Mg-site vanadium in cubic magnesia (MgO) (Fm$\bar{3}$m) (charge +2, spin 1/2, about D4h symmetry) was studied in PBEsol on HSE06 geometries, where its integrated spin density summed over all Mg sites equals 0.01 electrons, its integrated spin density summed over all O sites equals 0.06 electrons and its integrated spin density summed over all V sites equals 0.93 electrons.